| Formula | Symmetry | Case | Theory | Remark | Result |
|---|---|---|---|---|---|
| cubic CsSnI3 | Pm-3m | -1.6% biaxial strain in the (111) plane | PBE | doubtful | energy relative to the unstrained cell 1.549 meV/atom |
| Pb1 S1 Sn1 Te1 | Pmm2 | +1% biaxial strain parallel to (001) | PBE | - | energy relative to the unstrained cell 1.545 meV/atom; mean in-plane stress, positive in tension 0.751 GPa |